(1 1 0) quaternary Heusler VFeCoAl surface (F-43m), slab thickness = 8.0 Å by SevenNet-0 (machine-learned potential) -> γ<sub>surf</sub> 1.92 J m⁻²